{"compound": "rhombohedral CsGeBr3", "space_group": "R3m", "method": "PET-OMat-S (machine-learned potential)", "average volume per atom [Å³/atom]": 39}